Computed values

- Sc5CoNi2In2 [P4/mbm]: r2SCAN meta-GGA ρλ along the worst axis 26.2 ×10⁻¹⁶ Ω m²
- trigonal nitinol [P31m, #157]: r2SCAN meta-GGA ρλ along the worst axis 27.2 ×10⁻¹⁶ Ω m², spin polarization of the current -11 %
- orthorhombic Ni2LaSr [Amm2, #38]: r2SCAN meta-GGA ρλ along the worst axis 29.3 ×10⁻¹⁶ Ω m²
- Mg4Ir2In5 [P2/m]: r2SCAN meta-GGA ρλ along the worst axis 19.0 ×10⁻¹⁶ Ω m²
- orthorhombic CuIr2Sr2Si3 [Amm2, #38]: r2SCAN meta-GGA ρλ along the worst axis 26.3 ×10⁻¹⁶ Ω m²
- Nb3GaN [Cmcm]: r2SCAN meta-GGA ρλ along the worst axis 21.9 ×10⁻¹⁶ Ω m²
- trigonal Ga2Rh2MgLa [P-3m1, #164]: r2SCAN meta-GGA ρλ along the worst axis 34.3 ×10⁻¹⁶ Ω m²
- rhombohedral Ga4IrRu2Sr [R-3m, #166]: r2SCAN meta-GGA ρλ along the worst axis 203 ×10⁻¹⁶ Ω m²
- trigonal Sn8InBa3 [P3m1, #156]: r2SCAN meta-GGA ρλ along the worst axis 55.3 ×10⁻¹⁶ Ω m²
- tetragonal InPt4Rh4 [I4/mmm, #139]: r2SCAN meta-GGA ρλ along the worst axis 7.40 ×10⁻¹⁶ Ω m², spin polarization of the current 20 %
- orthorhombic Ni2BaSi2 [Cmcm, #63]: r2SCAN meta-GGA ρλ along the worst axis 27.0 ×10⁻¹⁶ Ω m²
- tetragonal ZnCaSr2Ba [P4/mmm, #123]: r2SCAN meta-GGA ρλ along the worst axis 47.6 ×10⁻¹⁶ Ω m², spin polarization of the current 69 %
- Ca2Rh4ZnGe3 [P-4m2]: r2SCAN meta-GGA ρλ along the worst axis 25.5 ×10⁻¹⁶ Ω m²
- orthorhombic Zn2NbZr3 [Cmmm, #65]: r2SCAN meta-GGA ρλ along the worst axis 19.4 ×10⁻¹⁶ Ω m²
- Ca4NiPt [C2/c]: r2SCAN meta-GGA ρλ along the worst axis 39.5 ×10⁻¹⁶ Ω m², spin polarization of the current -5 %
- hexagonal Cu6Sr2As3 [P-62m, #189]: r2SCAN meta-GGA ρλ along the worst axis 212 ×10⁻¹⁶ Ω m²
- tetragonal Pt8Ni [I4/mmm, #139]: r2SCAN meta-GGA ρλ along the worst axis 8.11 ×10⁻¹⁶ Ω m²
- orthorhombic Sn2Ag3Mg2 [Immm, #71]: r2SCAN meta-GGA ρλ along the worst axis 13.3 ×10⁻¹⁶ Ω m²
- Cu9Ga2Ge [P4/mmm]: r2SCAN meta-GGA ρλ along the worst axis 9.32 ×10⁻¹⁶ Ω m²
- tetragonal Ga2Ni9W [P4/mmm, #123]: r2SCAN meta-GGA ρλ along the worst axis 58.5 ×10⁻¹⁶ Ω m²
- rhombohedral RuCu2Cl6 [R-3, #148]: r2SCAN+rVV10 ρλ along the worst axis 178 ×10⁻¹⁶ Ω m², spin polarization of the current -100 %
- trigonal Rh3MgY2 [P-3m1, #164]: r2SCAN meta-GGA ρλ along the worst axis 20.3 ×10⁻¹⁶ Ω m²
- LiY3Tl4 [R-3m]: r2SCAN meta-GGA ρλ along the worst axis 20.8 ×10⁻¹⁶ Ω m²
- orthorhombic Pd2Ca3P3 [Cmcm, #63]: r2SCAN meta-GGA ρλ along the worst axis 63.0 ×10⁻¹⁶ Ω m²